| compound | symmetry | case | method | remark | result |
|---|---|---|---|---|---|
| GeHf<sub>2</sub>N<sub>4</sub> | Pm | - | LDA | doubtful | hole effective mass m<sub>h</sub>* harmonically averaged over directions 2.111 m_0 |
| SnGeSeS3 | P1 | -1.5% uniaxial strain along [001] | PBE | doubtful | hole effective mass m<sub>h</sub>* harmonically averaged over directions 0.834 m_0 |
| Li<sub>2</sub>W<sub>2</sub>O<sub>7</sub> | P-1 | - | r2SCAN | doubtful | hole effective mass m<sub>h</sub>* harmonically averaged over directions 5.315 m_0 |
| CO<sub>2</sub> | P6<sub>2</sub>22 | pressurized to 3 GPa | LDA | doubtful | hole effective mass m<sub>h</sub>* harmonically averaged over directions 1.592 m_0 |
| ordered AlP<sub>0.25</sub>As<sub>0.75</sub> | P3m1 | - | PBE | - | hole effective mass m<sub>h</sub>* harmonically averaged over directions 0.304 m_0; isotropic shear modulus μ (Hill approximation) 40.21 GPa; Young's modulus E in the Hill approximation 101.4 GPa; C11 130.1 GPa; C12 47.69 GPa |
| Y<sub>5</sub>ScTa<sub>2</sub>O<sub>14</sub> | C2/m | - | PBEsol | - | hole effective mass m<sub>h</sub>* harmonically averaged over directions 2.454 m_0 |
| cubic perovskite PbTiO<sub>3</sub> | - | - | r2SCAN | - | hole effective mass m<sub>h</sub>* harmonically averaged over directions 0.447 m_0 |
| ilmenite-type NaNbO<sub>3</sub> | R-3 | - | PBE | doubtful | hole effective mass m<sub>h</sub>* harmonically averaged over directions 2.627 m_0 |
| NbVO<sub>5</sub> | Cm | (001) biaxial strain, ε = +3% | LAK | - | hole effective mass m<sub>h</sub>* harmonically averaged over directions 2.221 m_0 |
| Ge4SSe2Te | Pm | - | LDA | - | hole effective mass m<sub>h</sub>* harmonically averaged over directions 0.331 m_0; isotropic shear modulus μ (Hill approximation) 21.11 GPa; Young's modulus E in the Hill approximation 53.33 GPa; Voigt-Reuss-Hill Poisson ratio ν<sub>VRH</sub> 0.263 |
| Li<sub>2</sub>SrTaNbO<sub>7</sub> | P4/nmm | - | PBE | - | hole effective mass m<sub>h</sub>* harmonically averaged over directions 1.596 m_0 |
| Be<sub>3</sub>ZnO<sub>3</sub>Se | Pm | -1.5% uniaxial deformation along [100] | PBEsol | doubtful | hole effective mass m<sub>h</sub>* harmonically averaged over directions 0.429 m_0 |